Computed values

HSE06+D3 gives Pb4Sb5AsO18Br2 (P3) a theoretical least direct gap of 3.13 eV, a theoretical band gap with spin-orbit coupling of 2.62 eV, a density of 6.72 g/cm³ and an energy above competing phases of 37 meV/atom.

r²SCAN gives TiPd₅Au₄ intermetallic (Cmmm, No. 65) a formation energy of -0.32 eV/atom.